{"formula": "gas-phase dissociation Hdmap → dmap + H", "case": "parent molecule: 1-dimethylamino-2-propanol, dmap: 1-dimethylamino-2-propoxyl radical", "xc": "CCSD(T)//ωB97X-D3(BJ)", "remark": "not checked against measurements", "bond dissociation energy at 0 K [eV]": 4.53}
{"formula": "trigonal Te", "case": "Sn(Te) defect", "xc": "hybrid DFT (HSE06)", "remark": "a further charge may be stable; this method missed its lab check", "highest stable charge [e]": 0.00, "lowest stable charge [e]": -2}